Calculations on Cmcm NiB(010) on P212121 As2O5(100) with r²SCAN+rVV10 (remark: this method failed a lab check: work of separation) yield an interface separation energy of 1.38 J/m².
With r²SCAN+rVV10, we obtain for P63/mmc Ti3Al(0001) on P4/nmm PbBrF(001) a shortest nearest-neighbor distance across the interface of 2.58 Å and a dipole potential step across the interface of -0.63 eV.
With r²SCAN+rVV10, we obtain for PdHg (101) on a ZrMo₂O₈ (201̄) substrate (remark: this method failed a lab check: work of separation) an interface separation energy of 0.52 J/m².
With r²SCAN with HSE06 band edges, we obtain for RhSi on Ge(110) a Schottky barrier to the conduction band of 0.66 eV and a Schottky barrier to the valence band of -0.01 eV.
Calculations on a Mo₃Os/BeTe (001) Schottky contact with r²SCAN with HSE06 band edges (remark: this method failed its lab check) yield a Schottky barrier to the conduction band of 2.39 eV and a Schottky barrier to the valence band of 0.02 eV.
Calculations on Sb₂Te (0001) on a ZnTe (111)B substrate with r²SCAN+rVV10 yield a shortest nearest-neighbor distance across the interface of 2.55 Å and a dipole potential step across the interface of -0.69 eV.
With hybrid DFT (HSE06), we obtain for C in place of N at the interface of HfN(111) on GaN(0001) (2.85×10¹⁴ per cm²) (remark: the reference site may not be converged; a lone dopant may differ; an idealized interface; the same calculation in r2SCAN failed its lab check on Si and Ge) an interface segregation energy with respect to a bulk-like site in GaN of -2.28 eV, an interface segregation energy with respect to a bulk-like site in HfN of 0.32 eV and a partition energy in HfN relative to GaN of -2.60 eV.
Calculations on a CuGa₂/InAlAs₂ (110) Schottky contact with DFT (r2SCAN) yield an interface energy of 0.64 J/m².
With r²SCAN with HSE06 band edges, we obtain for a SrGe/H-terminated diamond (110) Schottky contact (remark: this method failed its lab check) a Schottky barrier to the conduction band of 3.30 eV and a Schottky barrier to the valence band of 2.00 eV.
With r²SCAN with HSE06 band edges, we obtain for an IrTe₂/β-Ga₂O₃ (100) Schottky contact (remark: this method failed its lab check) a Schottky barrier to the conduction band of 1.39 eV and a Schottky barrier to the valence band of 2.79 eV.
Calculations on the amorphous Al₀.₅Si₀.₅O₀.₃₉N₀.₉₁/Si insulator-semiconductor interface with DFT (r2SCAN) (remark: a learned potential made the glass; this method failed its lab check) yield a density of the dielectric of 2.695 g/cc and an electronic dielectric constant of the gate insulator of 3.423.
With r²SCAN+rVV10, we obtain for WSi₂ (101) on a hexagonal Co (0001) substrate an interface separation energy of 4.14 J/m², a shortest nearest-neighbor distance across the interface of 2.17 Å and a ΔΦ (WSi₂ relative to Co) of 0.11 eV.
Calculations on LaN (100) on a CaO (100) substrate with r²SCAN+rVV10 yield an interface separation energy of 0.58 J/m², a shortest nearest-neighbor distance across the interface of 2.78 Å and a dipole potential step across the interface of 0.62 eV.
With HSE06+SOC, we obtain for Al₀.₂₅In₀.₇₅P/Ga₀.₀₆₂₅In₀.₉₃₇₅P on GaAs₀.₆₂₅Sb₀.₃₇₅(001) a conduction band step from Al0.25In0.75P to Ga0.0625In0.9375P of -0.337 eV, a valence band step from Ga0.0625In0.9375P to Al0.25In0.75P of -0.127 eV, a computed E_g(Al0.25In0.75P) of 1.885 eV and a computed E_g(Ga0.0625In0.9375P) of 1.421 eV.
Calculations on TiN (100) on a Mo₂B (211) substrate with r²SCAN+rVV10 yield an interface separation energy of 2.57 J/m², a shortest nearest-neighbor distance across the interface of 2.16 Å and a ΔΦ (TiN relative to Mo₂B) of -2.04 eV.
Calculations on substitutional As at the Al(001)/Ge(001) interface, on the Ge site (at a coverage of 1.55 × 10¹⁴ atoms cm⁻²) with hybrid DFT (HSE06) (remark: the reference site may not be converged; an idealized interface; the same calculation in r2SCAN failed its lab check) yield an E_seg (from bulk Ge) of -0.91 eV.